Calculated properties

Compound  Space group  Functional  Result
Fe2 Ni1 Pt9  P4/mmm  r²SCAN  3d orbital population per Fe atom (occupied states) 6.4; occupied Fe 3d band center relative to the Fermi level -4.12 eV; 3d orbital population per Ni atom (occupied states) 8.7; occupied Ni 3d band center relative to the Fermi level -1.72 eV; 5d orbital population per Pt atom (occupied states) 9.0; occupied Pt 5d band center relative to the Fermi level -3.68 eV
Cu2 Hf1 Mg1  P4/mmm  r²SCAN  μ<sub>0M</sub> 0.060 T; spin polarization at the Fermi level 20 %
Cr2 Mn3 O8  C2/m  r²SCAN+U  energy above the convex hull 56 meV atom⁻¹; density ρ 4.85 g cm⁻³
Gd1 P2 Ru2  I4/mmm  r²SCAN  ρλ along the worst axis 24.0 ×10⁻¹⁶ Ω m²